Computed values

At the r2SCANh level, In3VO6 (R-3) shows a calculated band gap of 1.38 eV. According to derived from HSE06, and from the study of self-trapping (r2SCAN, with the carrier's self-interaction removed), with any spin-orbit correction, rhombohedral sodium indium selenide NaInSe2 (R-3m) has a calculated separation of the self-trapped hole level from the CBM (any SOC correction included in the gap) of 1.32 eV.